Calculated properties

crystal & symmetry & method & remark & polycrystalline P-wave velocity [km s⁻¹] & polycrystalline shear wave velocity [km s⁻¹] & elastic-constant Debye temperature TD [K] \\
\hline
ScPdCu₂Ni₂ & Imm2 & GGA-PBEsol & - & 5.660 & 3.014 & 428.8 \\
Zr₆ZnSn & Pm-3 & PET-OMat-S (machine-learned potential) & - & 4.718 & 2.590 & 308.6 \\
In₄Si₃GeO₁₄ & R-3m & GGA-PBEsol & - & 7.501 & 3.877 & 603.1 \\
IrRhZnAl & F-43m & SevenNet-l3i5 (machine-learned potential) & - & 4.877 & 2.233 & 312.5 \\
Sc3AlO & Pmmm & GGA-PBEsol & - & 6.868 & 3.830 & 496.6 \\
MgGeAsP & I212121 & r²SCAN & - & 5.489 & 2.992 & 348.1 \\
NbTiSi₄ & Amm2 & GGA-PBEsol & - & 7.690 & 4.556 & 619.3 \\
SrCaPtCu & F-43m & PET-MAD-S 1.6 (machine-learned potential) & - & 3.324 & 1.755 & 204.5 \\
LaY₃O₈ & Cm & GGA-PBEsol & - & 5.938 & 3.267 & 459.5 \\
InAl₄P₃As₂ & Imm2 & GGA-PBEsol & - & 6.133 & 3.408 & 401.5 \\
Pb₃SiGe₈ & P1 & GGA-PBEsol & - & 3.812 & 2.162 & 239.9 \\
Bi₂InTe₂Se₂Cl & Cm & r²SCAN & doubtful: it relaxed to a cell whose proportions differ from the given one's by over 8% & 2.396 & 1.232 & 130.6 \\